Simulation summary

Task: estimate the LDA result for fct CoPt (spin-restricted) (remark: doubtful: it includes the strain energy of another functional's geometry).
Answer: energy relative to the ferromagnetic start 148.8 meV per Co atom